At the r²SCAN level, a sheet of Bi2Te3 shows an ionization energy of 5.7 eV.

According to PBEsol, orthorhombic AgInAsCl (I2_12_12_1) ((001) plane strained biaxially by -0.5%) has a longest distance from Cl to its first shell of neighbours of 2.802 Å.